Computed values

r2SCAN+D3(BJ)-ATM run on LiTiIrSn in F-43m finished: average volume per atom = 15.3 Å3/atom
optB88-vdW run on Li2ScRhO4 in P2/m finished: calculated minimum vertical band gap = 1.239 eV
Stillinger-Weber (force field) run on ordered ZnSe0.4Te0.6 in I-4m2 (remark: without LO-TO splitting) finished: highest phonon wavenumber at q = 0 (without LO–TO splitting) = 310 cm⁻¹
PET-OMat-S (machine-learned potential) run on Cd3MgSe4 in R3m (remark: without LO-TO splitting) finished: highest phonon wavenumber at q = 0 (without LO–TO splitting) = 284 cm⁻¹